First-principles data

hybrid DFT (HSE06) gives an Y_Ga center in wurtzite gallium nitride (lowest-energy structure taken separately for each charge) (remark: not checked against measurements) a defect relaxation volume for q = 0 of 11.2 Å^3, a biaxial strain coefficient of the formation energy, (001) plane, tensile strain positive, charge state q = 0 of -254 meV/% and a strain derivative of the defect formation energy under uniaxial tension along [100], charge state 0 of -86 meV/%. HSE06 ΔSCF on r²SCAN+rVV10 geometries gives a surface Al atom (bonded to 3 N, and to Cl of the adsorbate; 1.7 Å below the adsorbate-free surface's top heavy atom) beside reacted AlMe2Cl (split into C2H6Al (on Al and F) and Cl (on Al)) on AlN(0001) with 3/4 ML of F (1 ML = one per top-layer Al atom) (adsorption density 1.00 nm⁻²) (remark: its lab check passed, but had no case like this; the slab has an unscreened polarization field; the slab's own field lowers the top's lines by roughly 0.55 eV against the substrate's; other products may be lower) an Al 2p3/2 relative binding energy (substrate line set to zero) of -0.13 eV. DFT (PBEsol) predicts that wurtzite Al0.75Sc0.25N with Gd on 4.17% of the cation sites (stress-free, one quasi-random Al34Sc12Gd2N48 cell) has a low-frequency dielectric constant for E ⊥ c, clamped cell of 10.01 and a static k value along c at fixed strain of 13.35. optB88-vdW//PBE0-D3(BJ) predicts that the gas-phase reaction MeCpH → cyclo[C(CH2)CH2CHCHCH] + H (MeCpH: 1-methylcyclopentadiene) (remark: not checked against measurements) has a 298 K enthalpy of reaction of 326.2 kJ mol⁻¹. r²SCAN+rVV10 predicts that the reaction N-H* + MoCp2H2 → N-MoH(C5H5)2* + H2 (MoCp2H2 = bis(cyclopentadienyl)dihydridomolybdenum) at a full inhibitor layer of acetylacetone (enol) (bound by Hacac + NH2* → C5H7O2* + NH3; 3.4 per nm²), less one molecule per cell, on a-Si₃N₄ with an areal density of 4.3 per nm² for NH₂ and 4.3 per nm² for NH (simulation cell cross-section 1.16 nm²) (remark: a spectator ligand has slipped on or left its metal; an unconfirmed saddle; one patch of a glass that a learned potential made; the slab has a lower form) has a reacting hydrogen–hydrogen internuclear distance in the activated complex of 0.83 Å, a TS bond length of the reacting Mo–N pair of 2.24 Å, a TS bond length of the reacting N–H pair of 1.70 Å and a TS bond length of the reacting Mo–H pair of 1.97 Å. ωB97M-V//ωB97X-D3(BJ) predicts that the gas-phase dissociative ionization e⁻ + Hnacnac → CH3NC(CH3)CHCCH3⁺ (rearranged) + NHMe + 2 e⁻ (parent molecule: N,N'-dimethyl-2,4-pentanediimine (enamine)) has a minimum energy thermochemically required for the reaction at 0 K of 9.48 eV. RPBE//rev-vdW-DF2 gives the SiH₂Cl₂* → SiH₂Cl* + Cl* step on ruthenium/silicon-terminated CsCl-type RuSi(110) (remark: it probably has a faster way to split) a forward activation barrier from the adsorbed reactant of 1.00 eV and a transition-state energy referenced to the vapor-phase reactant of 0.22 eV. HSE06 on r²SCAN geometries predicts that an O atom (bonded to 4 Zn at 1.95 to 2.02 Å) in amorphous phase of InGaZnO₄ (270 K/ps quench) (non-defective cell, melt-quench realization 3) (remark: such values missed their lab check; a learned potential made the glass) has an electric quadrupole coupling constant C_Q of the O-17 nucleus of 2.33 MHz. HSE06 ΔSCF on r²SCAN+rVV10 geometries gives an O atom (in CO2; bonded to C, and to Si of the surface) of reacted CO2 (inserted into a surface Si-Si bond) on Si(100)-2×1 surface saturated with H–Si–Si–OH dimers, all oriented the same way within a row (adsorption density 0.85 nm⁻²) (remark: not checked against measurements; other products may be lower) an O 1s binding energy minus that of O bonded to C in gaseous CO₂ of -4.81 eV. r²SCAN+rVV10 predicts that the reaction C5H7O2* + H2O → Hacac + OH* at a full inhibitor layer of acetylacetone (enol) (bound by Hacac + OH* → C5H7O2* + H2O; 2.8 per nm²) on Co native oxide surface model: wurtzite CoO(0001), 5.7 OH/nm², all bridging (simulation cell cross-section 1.40 nm²) (remark: this method missed its lab check on layers' densities and losses) has an E(adsorbed products) − E(separated reactants) of 0.46 eV, a ΔE_r for non-interacting reactants going to non-interacting products of 1.19 eV, a ΔE_rxn (separated reactants → separated products, surface annealed) of 1.05 eV and a product desorption energy of 0.73 eV. transition-state theory on rev-vdW-DF2//r²SCAN+rVV10 predicts that (cyclopentadienyl)tris(dimethylamido)hafnium adsorbed on a full inhibitor layer of methanesulfonic acid (bound by MeSO3H + OH* → CH3SO3* + H2O; 3.4 per nm²), less one molecule per cell, on non-crystalline SiO₂ with 4.1 surface OH groups per square nanometer (1.45 nm² surface unit cell, gas-phase pressure of 10 Pa) (remark: not checked against measurements; one patch of a glass that a learned potential made; the slab has a lower form; with estimated vibrations) has a log10 of the equilibrium fractional coverage of the molecular (non-dissociated) precursor state at 250 °C, ignoring its reactions of -9.5. r²SCAN+rVV10 gives an individual Cl atom on a suspended single-layer h-BN membrane with an isolated boron monovacancy (permeation TS) a calculated E_gap(Γ) for a sheet supercell of 71 atoms of 1.69 eV. B2GP-PLYP-D3(BJ)//ωB97X-D3(BJ) gives the gas-phase ion-pair formation e⁻ + Pd(allyl)(OH) → Pd(OH)⁻ + allyl⁺ + e⁻ (remark: not checked against measurements) a minimum energy thermochemically required for the reaction at 0 K of 9.51 eV. DFT (PBEsol) gives monoclinic (P21/c) ZrO2 with Ca on 3.12% of the cation sites, compensating vacancies on 1.56% of the O sites and uncompensated vacancies on 3.12% of the O sites (stress-free, one quasi-random Zr31CaO61 cell) (remark: not checked against measurements; only r2SCAN+rVV10 found the lowest electronic state) a pseudocubic lattice parameter, shortest axis of 5.132 Å, a length of the middle pseudocubic axis of 5.207 Å and a largest pseudocubic lattice parameter of 5.293 Å. optB88-vdW//rev-vdW-DF2 predicts that the reaction cyclo[CCCHCHCH]* → CCHCHCHC* on Si-terminated C49-TiSi2(021) (axes a < c < b) (remark: the same calculation in rev-vdW-DF2 missed its lab check; a much lower path may exist) has a forward activation barrier from the adsorbed reactant of 1.40 eV. CCSD(T)//ωB97X-D3(BJ) predicts that the gas-phase dissociative ionization e⁻ + HfCpH → HfH⁺ + Cp + 2 e⁻ (remark: not checked against measurements; a ground state's spin is unsure; a structure keeps a stray imaginary mode) has a minimum energy thermochemically required for the reaction at 0 K of 11.36 eV. r²SCAN with spin–orbit coupling predicts that B2 ScPd (remark: not checked against measurements) has a total EPC strength λ of 0.339, a transport electron-phonon coupling constant λ_tr of 0.444 and a logarithmic average phonon frequency ω_log of 11.2 meV. transition-state theory on r²SCAN+rVV10 predicts that one NO molecule in hydrogenated amorphous carbon with 36 atomic percent hydrogen (simulated as C₉₆H₅₄) (one simulation cell's bottleneck, ring of 17 C atoms, centered 1.46 Å from the closest atom of the pristine glass, closest contact N···H = 1.98 Å) (remark: not checked against measurements; the glass is a bond-switching model; the search can miss sites where the gas takes an electron or reacts; a lower path may be missing; uncertain by an order of magnitude or more; a real film may be far more permeable) has a log₁₀[P/(mol m⁻¹ s⁻¹ Pa⁻¹)] (that cell, dilute gas, 200 °C) of -31.1 and a log₁₀[P/(mol m⁻¹ s⁻¹ Pa⁻¹)] (that cell, dilute gas, 400 °C) of -26.5. hybrid DFT (HSE06) gives polar orthorhombic ZrO₂ (space group Pca2_1) with 12.5% of the cations replaced by Ta and 6.25% of the anions replaced by N (fully relaxed, single Zr₂₈Ta₄O₆₀N₄ SQS) a mean static dielectric constant at fixed strain of 26.1, an ε_aa(0) at fixed strain, a being the long axis of 21.7, a constant-strain static dielectric constant, b-axis component of 27.4 and an ε_33^S (static, polar axis c) of 29.3. PBEsol ΔSCF on r²SCAN+rVV10 geometries predicts that a C atom (bonded to 2 H, C and Zn) of intact adsorbed ZnEt2 on clean Mo(110) (adsorption density 0.89 nm⁻²) (remark: its lab check passed, but had no case like this; at best metastable, as a reacted form is lower) has an E_B(C 1s) (E_F = 0, calibrated to one experimental line) of 283.27 eV. r²SCAN+rVV10 predicts that polar orthorhombic Hf₀.₅Zr₀.₅O₂ (space group 29) with a cation-site Si fraction of 6.25% (in-plane cell vectors of the polar phase's (001) plane scaled by +1% biaxial strain, own orientation of lowest energy, one special quasi-random Hf₁₅Zr₁₅Si₂O₆₄ cell) (remark: not checked against measurements) has a pseudocubic lattice parameter, shortest axis of 5.000 Å, a length of the middle pseudocubic axis of 5.073 Å and a largest pseudocubic lattice parameter of 5.347 Å. LAK on r²SCAN geometries gives an O atom (neighbours Ga at 1.89 Å (which has 3 O), In at 2.17 Å (5 O), In at 2.24 Å (6 O), In at 2.26 Å (6 O); 2.8 Å from the defect) at an O vacancy (charge +1; the missing O was bonded to 2 In and 2 Ga; nearest metals Ga at 1.8 Å, Ga at 2.2 Å, In at 2.5 Å, In at 2.6 Å and In at 3.6 Å) in amorphous In-Ga oxide (In:Ga = 3:1) (remark: a learned potential made the glass; it may ionize in a larger cell; this form is never the stable one in HSE06) a s contribution to the local spin moment in the PAW sphere of 0.006 electrons and a p component of the local spin magnetization in the PAW sphere of 0.041 electrons. LAK on r²SCAN geometries predicts that an O atom (bonded to 4 In at 2.12 to 2.31 Å) in amorphous indium gallium zinc oxide with an atomic ratio of In:Ga:Zn = 4:1:1 (non-defective cell, melt-quench realization 1) (remark: such values missed their lab check; a learned potential made the glass) has an electric quadrupole coupling constant C_Q of the O-17 nucleus of 2.65 MHz. scalar-relativistic r²SCAN predicts that an isolated pair of neutral P and Mn atoms (lowest electronic state found, positive if the Mn end is positive) has a net electric dipole at a pair distance of 0.5 Å of 4.09 D, a net electric dipole at a pair distance of 0.6 Å of 2.55 D, a net electric dipole at a pair distance of 0.7 Å of 1.72 D, a net electric dipole at a pair distance of 0.8 Å of 1.98 D, a net electric dipole at a pair distance of 0.9 Å of 2.83 D and a net electric dipole at a pair distance of 1 Å of 2.26 D. ωB97M-V/SMD//B3LYP-D4 predicts that the aqueous cleavage of the Si-Si bond of Si(OH)-Si at a corner of a ten-atom cage cut from silicon and capped with H, as on a (111) face (a cluster model of silicon) by HF (associative attack at 1 molar etchant, with 3 more water molecules included explicitly) (remark: this method missed its lab check; in ωB97M-V/SMD it lies below a neighboring minimum, so is no barrier from that side) has a G(TS1) − ΣG(isolated reactants) at 25 °C (Si–F bond formation and 2 H transfers) of 60.2 kJ mol⁻¹. RPBE gives Ni at the (10-11)[1-210] symmetric tilt grain boundary in hcp Ru (one solute atom per 0.66 nm²) (remark: only its sign in r2SCAN was checked against measurements) a Δ(2γ_int) per solute atom in the Rice-Wang model, solute at its most stable site on either fracture surface (negative = embrittling) of -0.24 eV. rev-vdW-DF2//r²SCAN+rVV10 gives the reaction O-H* + AlMe3 → O-AlMe2* + CH4 (AlMe3 = trimethylaluminium) at a full inhibitor layer of aniline (bound by aniline + OH* → C6H6N* + H2O; 4.5 per nm²) on non-crystalline Al₂O₃ with 7.2 surface OH groups per square nanometer (simulation cell cross-section 1.11 nm²) (remark: not checked against measurements; one patch of a glass that a learned potential made; the slab has a lower form) a transition-state level, with the zero of energy at the separated reactants of 0.78 eV, a reaction barrier from the adsorbed state of 1.16 eV, a ΔE_TS, inhibited minus uninhibited surface, each at its best site of 2.10 eV, an E(adsorbed products) − E(separated reactants) of -0.39 eV and a ΔE_r for non-interacting reactants going to non-interacting products of -2.02 eV. CCSD(T)//ωB97X-D3(BJ) gives the gas-phase dissociation Rh(O)H2 → Rh(O)H + H (remark: not checked against measurements; some of this molecule's thresholds have a large triples correction) a bond dissociation energy at 0 K of 2.51 eV. DFT (r2SCAN) gives interstitial Cl in amorphous Ga-Zn oxide (Ga:Zn = 5:1) (charge -1, as a chloride ion, with Cl bonded to Ga at 2.38 Å, Ga at 2.44 Å, Zn at 2.82 Å) (remark: a learned potential made the glass) a largest harmonic vibrational wavenumber with only the defect atoms free to move of 266 cm⁻¹ and a Bader charge on that Cl atom of -0.64 e. scalar-relativistic LDA predicts that an isolated neutral H–Pt atom pair (energies in the center-of-mass system, collision at zero impact parameter, lowest state found) (remark: not checked against measurements) has a distance of closest approach at 300 eV of 0.3741 Å, a distance of closest approach at 1000 eV of 0.2251 Å and a distance of closest approach at 3000 eV of 0.1313 Å. rev-vdW-DF2 gives the band of the bend of OH bonded to three La (the 2nd highest in wavenumber of 6 such; one mode per cell) on hydroxylated hexagonal La2O3(0001), with 10.0 OH per nm² (1.2 nm² cell) (remark: not checked against measurements; one of several forms of this termination) an infrared band strength per cell for out-of-plane polarisation of 1.7 km/mol. DFT (r2SCAN) predicts that t-HfO₂ (space group P42/nmc) co-doped with 6.25% Al and 3.12% Si on cation sites plus 1.56% compensating V_O per O site (fully relaxed, single Hf₂₉Al₂SiO₆₃ SQS) (remark: not checked against measurements; the tetragonal cell is distorted, and is tetragonal only on average) has an orientationally averaged ε_∞ of 4.54.